First-principles data

Calculations on monoclinic YSc2Hf3N6 [C2/m] with r2SCAN+D3(BJ)+SOC (remark: doubtful: it includes the strain energy of another functional's geometry) yield an enthalpy of formation of -2.13 eV/atom.
Calculations on Ta at the W position (Ta_W) in triclinic copper(II) tungstate (substituted fraction x = 1/4) with HSE06 (remark: not the ground state) yield a calculated E_LUMO − E_HOMO of 1.282 eV, a net spin magnetisation per cell of 3 μ_B and a highest spin moment of any atom of 0.780 μ_B.